DFT results

Formula	Space group	Functional	Crystal density [g/cm^3]	avg. NN distance r_NN [angstrom]	a-axis lattice constant [angstrom]	Lattice parameter c [angstrom]	Mean distance d_avg of the 6 nearest atoms from the Sc site [angstrom]
Sc2SbTe	P4/mmm	r²SCAN	5.543	2.938	4.159	5.875	2.940